Simulation summary

We ran DFT-PBE on Y$_{2}$Sc$_{3}$InN$_{6}$ (C2/m) and found that its m$_{h}$* (harmonic average over directions) is 0.498 m_0, its Voigt–Reuss–Hill shear modulus is 114.9 GPa and its aggregate Young's modulus Y (VRH) is 282.5 GPa.
We ran DFT-PBEsol on K$_{2}$TaNbO$_{6}$ (P4mm) and found that its m$_{h}$* (harmonic average over directions) is 1.519 m_0.
We ran DFT-PBE on RbCdGeAs$_{2}$ (P$\bar{1}$) (-3.6% [100] uniaxial strain, lateral dimensions fixed) (remark: doubtful) and found that its m$_{h}$* (harmonic average over directions) is 0.784 m_0.
We ran SCAN on rhombohedral KNbO3 (R3m) (+2% biaxial strain in the (0001) plane, other dimensions held) (remark: doubtful) and found that its m$_{h}$* (harmonic average over directions) is 1.702 m_0.
We ran optB88-vdW on Rb$_{4}$RhAuC$_{4}$ (P$\bar{3}$m1) (remark: doubtful) and found that its m$_{h}$* (harmonic average over directions) is 1.571 m_0.
When InGa$_{3}$Al$_{2}$P$_{6}$ (R3) (uniaxial strain ∥ [1$\bar{1}$00]: -0.5%) is calculated with DFT-PBEsol, the m$_{h}$* (harmonic average over directions) is 0.299 m_0, the E$_{strained}$ − E$_{unstrained}$ is 0.223 meV atom⁻¹ and the axial stress under uniaxial loading (tensile positive) is -0.620 GPa.
When ScAl$_{3}$O$_{6}$ (Cm) (under biaxial strain of +3.6% in the (100) plane, other dimensions fixed) is calculated with mBJ (remark: doubtful), the m$_{h}$* (harmonic average over directions) is 4.195 m_0.
We ran MS2 on Ga$_{3}$AlP$_{4}$ (Cm) (-1.5% isotropic strain within the (001) plane) and found that its m$_{h}$* (harmonic average over directions) is 0.322 m_0.
When chalcopyrite MgSiAs2 (I-42d) is calculated with DFT-PBE, the m$_{h}$* (harmonic average over directions) is 0.214 m_0.
We ran TPSS on PbS$_{2}$O$_{5}$ (P2$_{1}$/c) and found that its m$_{h}$* (harmonic average over directions) is 1.540 m_0.
When Cd4SSeTe2 (Pm) (at 2 GPa) is calculated with PW91, the m$_{h}$* (harmonic average over directions) is 0.447 m_0.
When β-Si$_{3}$N$_{4}$ (P6$_{3}$/m) (uniaxial strain ∥ [1$\bar{1}$00]: +1.2%) is calculated with DFT-PBE, the m$_{h}$* (harmonic average over directions) is 1.059 m_0, the E$_{strained}$ − E$_{unstrained}$ is 1.479 meV atom⁻¹ and the axial stress under uniaxial loading (tensile positive) is 3.795 GPa.